## trigonal Ni2Ga3 (space group P-3m1, #164)
PBEsol results
formation energy from the elements: -0.5 eV per atom